Calculated properties

At the DFT-LDA level, RhCo2Al3 (space group P4/mmm) shows a D(E) averaged from about 0.4 eV below to about 0.4 eV above EF of 0.437 states/eV per atom and a highest spin magnetic moment among all atomic sites of 0.000 μ_B. At the GGA-PBEsol level, rhombohedral Mo2P3V (space group R32, rhombohedral) shows a D(E) averaged from about 0.4 eV below to about 0.4 eV above EF of 0.506 states/eV per atom, a Voigt–Reuss–Hill shear modulus of 135.1 GPa, an aggregate Young's modulus Y (VRH) of 336.6 GPa, a highest Γ-point phonon frequency of the simulation cell of 417.6 1/cm, a formation energy referenced to the P-6m2 phases of MoP and VP of -6.682 meV atom⁻¹ and a Hill-averaged Poisson ratio of 0.246. At the r²SCAN level, tetragonal Au2BiCuSe4 (space group I-42m, tetragonal) shows a D(E) averaged from about 0.4 eV below to about 0.4 eV above EF of 0.594 states/eV per atom and a highest Γ-point phonon frequency of the simulation cell of 193.0 1/cm. According to GGA-PBEsol, monoclinic Co7NiTi4 (space group P2/m, monoclinic) (under an applied pressure of 5 GPa) has a D(E) averaged from about 0.4 eV below to about 0.4 eV above EF of 1.343 states/eV per atom. According to GGA-PBEsol, tetragonal Ir2MnRuV2 (space group I4mm, tetragonal) has a D(E) averaged from about 0.4 eV below to about 0.4 eV above EF of 1.206 states/eV per atom, a spin polarization near the Fermi level of -15.59 %, a highest Γ-point phonon frequency of the simulation cell of 253.6 1/cm and a highest spin magnetic moment among all atomic sites of 3.474 μ_B. According to vdW-DF3-opt2, In5Ga2As3Bi4 (space group R3m) has a D(E) averaged from about 0.4 eV below to about 0.4 eV above EF of 0.150 states/eV per atom. At the rev-vdW-DF2 level, orthorhombic Cr3MoW2 (space group Amm2, orthorhombic) shows a D(E) averaged from about 0.4 eV below to about 0.4 eV above EF of 0.749 states/eV per atom. According to HSE, trigonal GaGe2Ni9 (space group P-3m1, trigonal) has a D(E) averaged from about 0.4 eV below to about 0.4 eV above EF of 0.174 states/eV per atom, a spin polarization near the Fermi level of 64.32 % and a highest spin magnetic moment among all atomic sites of 0.650 μ_B. At the HSE12 level, PtCu3 (space group Pm-3m) shows a D(E) averaged from about 0.4 eV below to about 0.4 eV above EF of 0.216 states/eV per atom. At the GGA-PBEsol level, orthorhombic BCoMn (space group Ima2, orthorhombic) shows a D(E) averaged from about 0.4 eV below to about 0.4 eV above EF of 0.965 states/eV per atom, a spin polarization near the Fermi level of 23.08 %, a Voigt–Reuss–Hill shear modulus of 145.9 GPa, an aggregate Young's modulus Y (VRH) of 372.0 GPa, a highest Γ-point phonon frequency of the simulation cell of 582.7 1/cm and a highest spin magnetic moment among all atomic sites of 1.513 μ_B. According to HISS, tetragonal Ca2La4Pd3Pt3 (space group I4/mmm, tetragonal) has a D(E) averaged from about 0.4 eV below to about 0.4 eV above EF of 0.451 states/eV per atom and a formation energy referenced to the P4/mmm phases of CaLa2Pd3 and CaLa2Pt3 of -14.97 meV atom⁻¹. According to HISS, MnFeGa2 (space group P4/mmm) (remark: doubtful: it relaxed to a cell whose proportions differ from the given one's by over 8%) has a D(E) averaged from about 0.4 eV below to about 0.4 eV above EF of 0.248 states/eV per atom, a spin polarization near the Fermi level of 1.60 % and a highest spin magnetic moment among all atomic sites of 4.184 μ_B.